Calculated properties

formula, space group, functional, result
Al2GaN3, #9, r2SCAN, ν of the strongest IR band 627 cm^-1; intensity of the strongest infrared line 1377 km/mol; total intensity of the IR-active modes 5862 km/mol; frequency of the highest polar LO mode 866 cm^-1
Al4ZnAs4Se, #160, r2SCAN + SOC, intrinsic S_aa(900 K) -449 uV/K; undoped thermopower at 900 K with ∇T along c -802 uV/K